Crystal	Case	Functional	Remark	Hf 4f7/2 core-level binding energy (CLBE, from the surface's pre-adsorption vacuum level, aligned to one measured peak) [eV]
hydroxylated monoclinic HfO2(-111), with 2.3 terminal OH and 2.3 bridging OH per nm²	Hf atom (bonded to 3 N and 5 C) of intact adsorbed HfCp(NMe2)3, coverage 0.76 per nm²	PBEsol ΔSCF on r²SCAN+rVV10 geometries	its lab check passed, but had no case like this; its calibration, in a metal, may not carry over; less sure for a transition metal in a compound	20.90